DFT results

r²SCAN predicts that substitutional Ni on the Sn site (NiSn) in Cu2HgSnTe4 in I-42m (on 1 of 4 sublattice sites) (remark: doubtful: the k-mesh, or the interpolation on it, may be too coarse) has a change in volume per atom of -3.465 %.
r²SCAN gives the (11-20) surface of hexagonal La2O2S in P-3m1 (6.0 Å film) an ionization potential of 4.13 eV.
GGA-PBEsol predicts that the (11-20) facet of Ga<sub>4</sub>BAs<sub>3</sub>Sb<sub>2</sub> in No. 160 (8.0 Å film) has an electron affinity of 4.25 eV.
BLYP gives CoAl6Si2 in P31m a density of states within about 0.4 eV of the Fermi level of 0.254 states/eV per atom.
r²SCAN gives the (1 1 0) facet of Mg-Pd-Au-Zn compound MgPdAuZn in No. 216 (8.8 Å film) a surface energy of 1.07 J/m².
GGA-PBEsol gives the (11-20) facet of uranium copper arsenide (UCu<sub>2</sub>As<sub>2</sub>) in No. 164 (4.0 Å film) a mean distance to the nearest neighbour of 2.462 Å, a distance between the film's outermost nuclei of 2.346 Å and a shortest distance between two atoms of 2.381 Å.
r²SCAN predicts that the (10-10) facet of magnesium sulfide (MgS) in No. 186 (3.5 Å film) has a mean distance to the nearest neighbour of 2.273 Å, a distance between the film's outermost nuclei of 5.531 Å and a shortest distance between two atoms of 2.201 Å.
PET-OMat-S (machine-learned potential) gives Zn substituting for Ga (site 1 of 7) in Ga7P2Sb5 in Cm (1 in 21) a substitution energy of 0.41 eV.
GGA-PBEsol gives the (1 0 0) facet of potassium lithium chromium oxide (KLiCrO<sub>4</sub>) in No. 82 (8.3 Å film) an electron affinity of 3.99 eV.
DFT-LDA predicts that tellurium-site indium in SnTeS<sub>4</sub> in No. 31 (1 in 4) (remark: doubtful) has a net spin moment of the cell of 0.000 μB and a largest spin moment on one atom of 0.000 μB.
r²SCAN predicts that the (0 1 0) facet of In<sub>2</sub>SnBr<sub>2</sub>I<sub>2</sub> in No. 12 (10.8 Å film) has an electron affinity of 4.02 eV.
r2SCAN+D3(BJ) gives a neutral tellurium-on-zinc antisite defect in potassium lithium zinc telluride (KLiZnTe<sub>2</sub>) in No. 119 (25-atom cell) a calculated widest gap near the Fermi level of 0.944 eV and a calculated gap between filled and empty levels of 0.944 eV.
HSE12s predicts that the (0 0 1) facet of ruthenium silicide (Ru<sub>2</sub>Si) in No. 12 (16.2 Å film) has a work function of 4.36 eV.
r2SCAN+SOC gives hafnium tantalum nitride (HfTa<sub>3</sub>N<sub>6</sub>) in No. 11 a density of states within about 0.4 eV of the Fermi level of 0.217 states/eV per atom.
DD-RSH-CAM predicts that As substituting for Sb in Ga2AlPSb2 in Cm (1 in 10) has a calculated widest gap near the Fermi level of 1.286 eV and a calculated gap between filled and empty levels of 1.286 eV.
HSE predicts that the (010) surface of Ta3Nb2VC6 in C2/m (9.3 Å film) has a work function of 3.77 eV.
HSE12 gives Zr3Ta3Al2C4 in P3m1 a density of states within about 0.4 eV of the Fermi level of 0.249 states/eV per atom.
GGA-PBEsol gives the (0 1 0) facet of GeS<sub>2</sub> in No. 43 (9.4 Å film) a surface energy of 0.26 J/m².
GGA-PBEsol predicts that the (110) surface of La2Ni2Au in Cmmm (11.3 Å film) has a density of states within about 0.2 eV of the Fermi level of 0.817 states/eV per atom.
HSE predicts that silver-site lithium in Mg-La-Ag compound Mg<sub>4</sub>La<sub>5</sub>Ag in No. 123 (1 in 4) has a density of states within about 0.4 eV of the Fermi level of 0.857 states/eV per atom.
DFT-LDA predicts that selenium-site chromium (site 2 of 2) in 3R-InSe (1 in 14) (remark: doubtful: the run may have ended in a false, metastable or unconverged electronic or spin state) has a net spin moment of the cell of 0.000 μB and a largest spin moment on one atom of 0.000 μB.
HSE gives Ca2In3 in Fdd2 (remark: doubtful: it includes the strain energy of another functional's geometry) an energy of formation of -0.45 eV per atom.
r²SCAN gives the (10-10) facet of lithium thallium titanium chloride (LiTl<sub>2</sub>TiCl<sub>6</sub>) in No. 148 (4.0 Å film) a surface energy of 0.14 J/m².
r2SCAN+D3(BJ)-ATM predicts that the Rh-Ag-Sn compound Rh<sub>2</sub>AgSn<sub>2</sub> in No. 127 has an energy of formation of -0.35 eV per atom.